Formula	Space group	Case	Theory	Electronic density of states near the Fermi level (within about 0.4 eV) [states/eV per atom]
ZnAgAu2Sc2Mg2	P-4m2, No. 115	neutral Mg-site vacancy, simulation box of 32 atoms	PBEsol	0.561
V2WNb3C6	Pm, No. 6	neutral Nb-site vacancy (site 2 of 3), simulation box of 24 atoms	HSE06	0.289